Computed values

## BaSrLaAlO5 (Pnma)
HSE06 hybrid DFT results
total magnetic moment per atom: 0.00 μB/atom